1. 4H-SiC, defect pair of a chlorine dopant on a carbon site and a vanadium dopant on a silicon site, on h-site C and h-site Si, spin moment 2 μB for charge 0 and 3 μB for charge -1, metastable state at charge 0: HSE (remark: the spin is unsure; depends on the cell's size) mass-weighted atomic displacement between the relaxed 0 and -1 charge states 1.01 amu^½ Å, largest atomic displacement between the 0 and -1 charge states 0.14 angstrom
2. NbC [Fm-3m, cubic], fluorine interstitial, F at its most stable position, relative to F2 gas: RPBE on rescaled r²SCAN geometries (remark: not checked against measurements; the defect's cell may have distorted, which slightly raises its energy) heat of solution without zero-point correction 1.77 eV, impurity solution energy after r2SCAN zero-point correction 1.79 eV
3. SnSSe-on-PtSe2 bilayer, AbC CbA stacked, with the SnSSe layer ordered S-Sn-Se upward, stacking listed bottom to top, anions in uppercase, layers strained to a common in-plane lattice constant: rev-vdW-DF2 (remark: not checked against measurements; rough, as the gap is nearly or fully closed; sensitive to the choice of valence shells) ΔE vs. AbC AcB stacking 80.77 meV per unit cell, perpendicular distance between facing atomic planes of neighbouring layers 3.642 angstrom
4. bare Cu(111) surface, O atom (in C4FeO4; bonded to C; one of 4 alike) of reacted Fe(CO)5 (split into C4FeO4 (on Cu) and CO (on Cu)), adsorbed at an areal density of 1.14/nm²: RPBE ΔSCF on r²SCAN+rVV10 geometries (remark: not checked against measurements; other products may be lower) ΔEB(O 1s) + Φ(adsorbate-free surface), relative to the average over 5 O bonded to C in gaseous Fe(CO)5 -3.66 eV
5. gaseous BCl2(NiPr2)⁺, doublet, cation of: dichloro(diisopropylamino)borane: ωB97X-D3(BJ) E_ZPE 5.527 eV
6. bond scission of adsorbed SiHF that gives SiF* and H* on platinum (111): harmonic transition-state theory on rev-vdW-DF2 (remark: this method missed its lab check on barriers; the saddle is mainly another motion than the bond's breaking) base-10 logarithm of the forward reaction rate constant in s⁻¹ at 200 °C 12.0, base-10 logarithm of the forward reaction rate constant in s⁻¹ at 300 °C 12.1, base-10 logarithm of the forward reaction rate constant in s⁻¹ at 400 °C 12.2, log10(k_rev/s⁻¹) at 300 °C, per site at unit coverages 4.2
7. ferroelectric LiNbO3 [R3c], interstitial Au: HSE (remark: a lower state may be missing; spin-orbit coupling matters here, and is left out; less sure for a partly filled d or f shell; the host's gap is unsure; the guest may have taken a host atom's site; this method missed its lab check) charge-state transition level (+/3+) referenced to the VBM 2.39 eV, charge-state transition level (+/3+) under the CBM 2.74 eV
8. amorphous In-Ga-Zn oxide (In:Ga:Zn = 5:1:3), O atom (bonded to 3 In and 1 Zn; 3.40 Å from the defect) at an O vacancy (charge +2; the missing O was bonded to 2 In and 2 Zn; nearest metals Zn at 1.8 Å, Zn at 2.0 Å, In at 2.4 Å, In at 2.4 Å and Ga at 3.1 Å): r²SCAN (remark: not checked against measurements; a learned potential made the glass; includes a lasting rearrangement of the glass; without the cell's charged background, about 0.2 eV higher per unit of positive charge; with the core hole its sign may differ) initial-state ΔBE(O 1s) vs. the O mean in the defect-free film -0.04 eV, O 1s binding energy shift in the initial-state approximation, relative to the same atom without the defect 0.04 eV
9. substitutional nitrogen (N_O) with additional hydrogen near the a-Al2O3/a-In3GaZn2O8 heterointerface, 2.4 Å from interface 1 on the amorphous In3GaZn2O8 side: r²SCAN (remark: one site in one model; not checked against measurements) EB, positive when bound, relative to interstitial H 5.3 Å deep in amorphous In3GaZn2O8, EF = E_CBM of amorphous In3GaZn2O8 0.90 eV
10. (0001) facet of hexagonal wurtzite ZnO hydroxylated to 5.6 bridging OH sites per nm², band of the torsion of OH bonded to Zn (one mode per cell) at the reacting site after the step O-H* + HfCl4 → O-HfCl3* + HCl, computational cell 1.1 nm² in area: rev-vdW-DF2 (remark: such values missed their lab check in r2SCAN+rVV10; the slab has an unscreened polarization field; the product may have lower forms; less sure, as it couples to atoms that were held) harmonic vibrational wavenumber ν̃ 333 cm^-1
11. 6-atom Mg cluster on the bare, p(2×2)-reconstructed Si(100) surface with buckled dimers, most stable configuration found, no reaction with the surface: rev-vdW-DF2 (remark: the same calculation in r2SCAN+rVV10 missed its lab check; may include a change of the surface itself; an atom lies within the surface; a cluster fell apart in this method) island binding energy per atom with respect to well-separated adatoms (> 0 if bound) 0.05 eV, ΔE for detaching one adatom to infinite separation on the surface 0.17 eV, excess energy per atom relative to the bulk metal -0.37 eV, binding energy per atom relative to free atoms (positive = bound) 1.74 eV, energy to split into supported clusters of 4 and 2 atoms 0.38 eV, energy to split into supported clusters of 3 and 3 atoms 0.78 eV
12. monoclinic HfO2 (-111) surface after fluorination (18.3 × 10¹⁴ F atoms/cm²), F atom (bonded to B, and to Hf of the surface) of intact adsorbed BF3, adsorbed at an areal density of 0.76/nm²: HSE06 ΔSCF on r²SCAN+rVV10 geometries (remark: its lab check passed, but had no case like this; the surface is metastable, as it has a lower form; a bond of the surface opens) F 1s core-level binding energy (CLBE, from the surface's pre-adsorption vacuum level, aligned to one measured peak) 693.40 eV
13. rs-ZnO with 4.17 cation% Li and 4.17 cation% Y, zero pressure, one Zn44Li2Y2O48 SQS: GGA-PBEsol (remark: not checked against measurements) a-axis lattice parameter 4.288 angstrom
14. amorphous 3:2:1 indium-gallium-zinc oxide, Zn atom (bonded to 5 O at 1.91 to 2.22 Å), quenched sample no. 5, free of defects: HSE06 on r²SCAN geometries (remark: such values missed their lab check; a learned potential made the glass) ⁶⁷Zn quadrupole coupling C_Q (eQV_zz/h) -14.7 MHz
15. hydroxylated α-cristobalite SiO2(101) (single silanols, 4.9 OH/nm²), reaction O-BCl(OH)* + H2O → O-B(OH)2* + HCl (co-reactant's ligand exchange; following O-H* + BCl3 → O-BCl2* + HCl and then O-BCl2* + H2O → O-BCl(OH)* + HCl; the grafted B is bonded to one O of the surface), simulation box cross-sectional area: 1.63 nm2: HSE06-D3(BJ)//r²SCAN+rVV10 with a ωB97M-V cluster correction (remark: r2SCAN+rVV10 missed its lab check on barriers) reaction barrier with respect to the adsorbed initial state 0.64 eV, transition-state energy relative to the separated reactants -0.09 eV, reverse barrier height measured from the adsorbed product state 0.66 eV, overall energy barrier including desorption (largest rise from any state to a subsequent one) 0.64 eV
16. ordinary Si-Si bond with one extra Cl, near the interface of Si4O5N2 with Si(001), 1.0 Å from interface 1 on the Si side: HISS (remark: one site in one model; the defect moves or rebonds away from this site; its rebonding leaves an atom further out short of a bond; not checked against measurements) binding energy of Cl relative to a free Cl atom (positive if bound), charge state 0 before and after binding 1.42 eV
17. reaction Ta((CH3)3CN)(N(CH3)2)2(NH)* → Ta((CH3)3CN)(N(CH3)2)(NH)* + N(CH3)2* on N-terminated ε-TaN(10-11): optB88-vdW//rev-vdW-DF2 (remark: this method puts whole depositions too far uphill) energy of reaction with all species adsorbed separately -1.32 eV
18. one Ga atom on a free-standing 1H-MoTe2 monolayer with a top-bottom Te vacancy pair at the closest possible separation: rev-vdW-DF2 on r²SCAN+rVV10 geometries (remark: not checked against measurements; a trap on the path costs more to leave; leaving the opening costs more) out-of-plane migration barrier through the layer from the landing site 0.53 eV
19. gaseous WCl5(SMe), name: pentachloro(methanethiolato)tungsten: G0W0@ωB97X-D3(BJ)//ωB97X-D3(BJ) (remark: not checked against measurements) binding energy of occupied level 1, counted from the highest, with levels of like energy grouped 9.8 eV, binding energy of occupied level 2, counted from the highest, with levels of like energy grouped 10.6 eV, binding energy of occupied level 3, counted from the highest, with levels of like energy grouped 10.9 eV, binding energy of occupied level 4, counted from the highest, with levels of like energy grouped 11.2 eV, binding energy of occupied level 5, counted from the highest, with levels of like energy grouped 11.6 eV, binding energy of occupied level 6, counted from the highest, with levels of like energy grouped 11.9 eV
20. α-Al2O3 [R-3c], interstitial Fe, net spin 1 μB at charge -1 and 2 μB at charge -2: r²SCAN (remark: one charge is never the lowest (negative U); the spin is unsure; a lower electronic state was found; such energies were too low in their lab check) vertical photoionisation energy for electron release from charge state -2 2.47 eV, vertical photoluminescence energy for hole capture at charge -2 4.68 eV
21. a shorted capacitor of polar (Pca21) Hf0.5Zr0.5O2 (001) between O-ended IrO2(100) electrodes, 8 cation planes thick, ordered alloy, rutile IrO2 strained to fit the film, abrupt single-domain model, polarization counted from cubic fluorite, with 1/2 O added and 1/2 H added for each outermost cation at its top interface: LDA on r²SCAN+rVV10 geometries (remark: not checked against measurements; sensitive to spin) interface-averaged electron Schottky barrier in the up-polarized state minus that in the down-polarized state 0.88 eV
22. amorphous Al2O3 layer contacted on both sides by Mo(110), Al atom (bonded to 3 O at 1.82 to 1.86 Å and 3 Mo at 2.78 to 3.00 Å; 2.3 Å into the amorphous Al2O3 from the electrode's outer plane) in a stack: LAK ΔSCF on r²SCAN geometries (remark: atoms' shifts narrowly missed their lab check; one small model of the interface; the stack has a lower, rebuilt form; the oxide's binding energies are probably too high) Fermi-level-referenced Al 2p binding energy (calibrated with one measured line) 74.01 eV
23. GaN in the zinc blende structure with As on 2.08% of anion sites, relaxed lattice, Ga48N47As simulation cell: r²SCAN+rVV10 mean Bader charge on Ga atoms 1.64 e, mean Bader charge on N atoms -1.65 e, mean Bader charge on As atoms -0.99 e
24. H-terminated Ge(110) (one H per surface Ge atom), etch step (*Ge)(*GeH)GeCl2 → the surface without it + GeCl2(g) (GeCl2 leaving; once the site has reacted with 1 HCl), simulation box with 1.36 nm² in-plane area: r²SCAN+rVV10 (remark: so low a frequency is only rough) lower-bound value of the transition structure's imaginary frequency 108 cm^-1
25. CH2CHCCH2 on Rh(211) with 5.6 preadsorbed O atoms per nm², slab area 1.07 × 10⁻¹⁴ cm² per cell: rev-vdW-DF2 (remark: the layer rearranges into a higher form than its reference, and a lower one may exist; the search may have missed a lower arrangement of the layer) net Bader charge of the adsorbate -0.20 e, adsorption-induced work function shift Δφ -0.42 eV, highest unscaled harmonic adsorbate frequency ω_max 3044 cm^-1
26. reaction Al(CH3)3* → Al(CH3)2* + CH3* on Al-terminated γ-TiAl(110) precovered with 8.8 CH3 per nm², slab area 1.37 × 10⁻¹⁴ cm² per cell: harmonic transition-state theory on r²SCAN+rVV10//rev-vdW-DF2 (remark: the same calculation in rev-vdW-DF2 missed its lab check on clean surfaces' barriers; the surface itself rearranges; an adsorbed state may be short-lived; it may split as it lands; the layer has a lower arrangement that the search missed; the saddle has no imaginary mode on a rigid slab; the layer rearranges into a higher form than its reference, and a lower one may exist; the search may have missed a lower arrangement of the layer; may include a further rebuilding of the surface; the layer is metastable; the slab's lower magnetic state isn't used; may be too fast, as any rise to the separated fragments isn't counted) base-10 logarithm of the forward reaction rate constant in s⁻¹ at 200 °C -7.6, base-10 logarithm of the forward reaction rate constant in s⁻¹ at 300 °C -4.8, base-10 logarithm of the forward reaction rate constant in s⁻¹ at 400 °C -2.8
27. reaction NiCp2* → Ni(cyclo[CCHCHCHCH])(Cp)* + H* on Ni/Si-terminated NiSi(111) precovered with 7.8 Ni per nm², slab area 1.54 × 10⁻¹⁴ cm² per cell: harmonic transition-state theory on rev-vdW-DF2 (remark: this method missed its lab check on clean surfaces' barriers; an adsorbate's ring lies on the surface, and has nearly left its metal; the barrier may be far too high, as the path may not begin at the reactant's lowest pose; may be too fast, as any rise to the separated fragments isn't counted) base-10 logarithm of the forward reaction rate constant in s⁻¹ at 200 °C 0.9, base-10 logarithm of the forward reaction rate constant in s⁻¹ at 300 °C 3.1, base-10 logarithm of the forward reaction rate constant in s⁻¹ at 400 °C 4.7
28. Rh6 cluster adsorbed on clean RuO2(110), most stable configuration found, no reaction with the surface: RPBE (remark: the same calculation in r2SCAN+rVV10 missed its lab check; the intact adatom is only metastable; the slab's magnetism may be an artefact) island binding energy per atom with respect to well-separated adatoms (> 0 if bound) 1.13 eV, ΔE for detaching one adatom to infinite separation on the surface 0.58 eV
29. clean iridium (111) surface, ordered monolayer of the amine C6H7N (R-NH2 → RNH2*, R = phenyl), molecules packed at 3.93 per nm², 2 to a cell: optB88-vdW on rev-vdW-DF2 geometries (remark: this kind of calculation missed its lab check; such changes were mostly too negative; noisy by about 0.05 eV) work function change upon coating -2.63 eV
30. P-doped silica glass (PSG, atomic P/Si = 1/8, Si32P4O74 supercell), reaction P-O + CH3OH → P-OCH3 + H-O of one molecule with one P-O bond, local environment of one typical 1.56 Å bond: 4 O around the attacked P, 1 P and 1 Si around the departing O, with a 124° bond angle at the latter: r²SCAN+rVV10 (remark: this method missed its lab check on reaction energies; the glass is a bond-switching model; the search may have missed a lower form) Gibbs free energy of reaction at 25 °C with each gas at 1 bar 1.81 eV, Gibbs free energy of reaction at 400 °C with each gas at 1 bar 2.47 eV, Gibbs free energy of reaction at 900 °C with each gas at 1 bar 3.31 eV
31. antipolar orthorhombic Pbca ZrO2 with a lutetium cation fraction of 6.25% and a compensating oxygen-vacancy concentration of 1.56% of O sites, in-plane cell vectors of the polar phase's (001) plane scaled by +2% biaxial strain, own orientation of lowest energy, one special quasi-random Zr30Lu2O63 cell: r²SCAN (remark: not checked against measurements) shortest axis of the pseudocubic unit cell 4.981 angstrom, intermediate edge length of the pseudocubic cell 5.184 angstrom, longest pseudocubic lattice constant 5.395 angstrom
32. gas-phase reaction [La(OMe)3]2 → 2 La(OMe)3: a collision-limit estimate on ωB97M-V//PBE0-D3(BJ) (remark: not checked against measurements) upper bound on log10(k∞/s⁻¹) at 300 °C -0.1, upper bound on log10(k∞/s⁻¹) at 400 °C 2.7